Computed values

According to r²SCAN+rVV10, C3BiH9 [P-1] has an elastic constant C44 of 5.9 GPa, an elastic constant C55 of 4.0 GPa, an elastic constant C66 of 4.0 GPa, an elastic constant C14 of -0.7 GPa, an elastic constant C15 of 0.3 GPa and an elastic constant C16 of -0.1 GPa.

At the r2SCAN level, SnGaCaSr [Amm2] shows an elastic constant C44 of 21.4 GPa, an elastic constant C55 of 29.1 GPa and an elastic constant C66 of 35.8 GPa.

At the r2SCAN level, Ga7BN8 [Cm] shows an elastic constant C46 of 7.2 GPa.

At the r²SCAN+rVV10 level, ErTlSe2 [R-3m] shows an elastic constant C11 of 86.6 GPa, an elastic constant C12 of 23.7 GPa, an elastic constant C13 of 31.4 GPa, an elastic constant C33 of 83.1 GPa, an elastic constant C44 of 31.2 GPa and an elastic constant C14 of 12.6 GPa.